Calculated properties

HgCdF4 in I41/amd by PBE => theoretical density 7.50 g/cm³, E_compound − E_competing phases 2 meV per atom, cohesive energy 2.71 eV/atom
Na₂HfF₆ in Fddd, ion: Na, by: vacancy by the learned potential PET-MAD (on structures that it relaxed and DFT didn't) => vacancy-mediated Na migration barrier (MLIP) 0.15 eV, Na vacancy migration barrier for 3D diffusion (machine-learning potential) 0.29 eV
LaMoO₄Br in Pc by G0W0 from HSE06 => lowest direct QP gap from one-shot GW starting from HSE06 4.59 eV, difference between the lowest direct and fundamental band gaps (E_dir − E_g) from G₀W₀ on top of HSE06 0.00 eV
Ba₄CrF₁₀ in I4 by r2SCAN+U => theoretical density 4.36 g/cm³
Ca₃Ni₄Si₈ in I4/mmm by PBE => V/N 16 Å³ per atom
Li(NH₃)Br in Pmn2₁ by r2SCAN+rVV10 => computed difference between the minimum direct gap and the fundamental band gap of the freestanding monolayer 0.00 eV, isolated-layer ionization energy IE (work function if metallic) 5.62 eV, vacuum-level shift from one side of a freestanding layer to the other 0.00 eV, computed bulk-to-monolayer band-gap widening -0.30 eV, net magnetic moment per unit area of a freestanding monolayer 0 μB per nm²
Cr5ReB3 in Ima2 by r²SCAN => V/N 10 Å³ per atom
CaS₂O₇ in P2₁ by GW (G0W0 from r2SCAN) => computed E_gap 9.9 eV
VOF in Pmn21 by PBE => net spin moment 0.7 μB per atom
Na₄SnS₄ in P-42₁c by PBE => formation energy per atom -1.0 eV/atom
Cs₂AgCuF₈ in Immm by r2SCAN+rVV10 => V/N 17 Å³ per atom
N₂O₄ in P-1 by r2SCAN+rVV10 => modulus of rigidity 6 GPa, Young's modulus of elasticity 15 GPa
LuOI in Pmmn by HSE06 => computed E_gap 4.3 eV
ZrFe₅ in P6₃mc by r²SCAN => V/N 14 Å³ per atom
NiCoVSe4 in Imma by r²SCAN => theoretical density 5.93 g/cm³, E_compound − E_competing phases 60 meV per atom, cohesive energy 3.99 eV/atom, Fermi-level density of states 0.37 per eV per atom
monoclinic Rb₂KLuF₆ by HSE06 => computed E_gap 8.3 eV